compound & space group & functional & VB1–VB2 splitting [eV] \\
\hline
YAuSnTe$_{3}$ & P2$_{1}$/m & r2SCAN+rVV10 & 0.18 \\
K$_{2}$SrSnTe$_{4}$ & I$\bar{4}$2m & r2SCAN+rVV10 & 0.06 \\
BaTaSbO6 & P-31c & r2SCAN meta-GGA & 0.10 \\
K$_{2}$PCl$_{5}$ & I4mm & r2SCAN+rVV10 & 1.15 \\
Na$_{3}$GaRh$_{2}$O$_{6}$ & C2/m & r2SCAN meta-GGA & 0.02 \\
CsErHgS$_{3}$ & Cmcm & r2SCAN+rVV10 & 0.05 \\
Na5Hf2F13 & C2/m & r2SCAN meta-GGA & 0.00 \\
NaTa$_{3}$O$_{8}$ & Ibam & r2SCAN meta-GGA & 0.18 \\
HgIn$_{2}$TeS$_{3}$ & P1 & r2SCAN+rVV10 & 0.14 \\
CsPbInF$_{6}$ & Imma & r2SCAN meta-GGA & 0.62 \\
spinel CdIn$_{2}$O$_{4}$ & Fd$\bar{3}$m & r2SCAN meta-GGA & 0.00 \\
Na2InGaTe4 & I-4 & r2SCAN+rVV10 & 0.41 \\
NaLiTb2Se4 & Imma & r2SCAN meta-GGA & 0.00 \\
ScPaGeO$_{6}$ & P$\bar{3}$1c & r2SCAN meta-GGA & 0.24 \\
In3SCl7 & P3m1 & r2SCAN+rVV10 & 0.12 \\
RbDy$_{2}$Ag$_{3}$Te$_{5}$ & Cmcm & r2SCAN+rVV10 & 0.11 \\
Ca$_{4}$Ti$_{3}$O$_{10}$ & I4/mmm & r2SCAN meta-GGA & 0.00 \\
LaAlGe$_{2}$O$_{7}$ & P2$_{1}$/c & r2SCAN meta-GGA & 0.00 \\
CdIn$_{2}$Se$_{3}$S & P1 & r2SCAN+rVV10 & 0.00 \\
FrMgInF$_{6}$ & Imma & r2SCAN meta-GGA & 0.00 \\
Zn$_{2}$(BO$_{3}$)Cl & R$\bar{3}$c & r2SCAN meta-GGA & 0.00 \\
BaAgAsS3 & C2/m & r2SCAN+rVV10 & 0.14 \\
V$_{3}$SbO$_{9}$ & Cc & r2SCAN meta-GGA & 0.00 \\
Tl$_{2}$Hg$_{3}$S$_{4}$ & C2/c & r2SCAN+rVV10 & 0.00 \\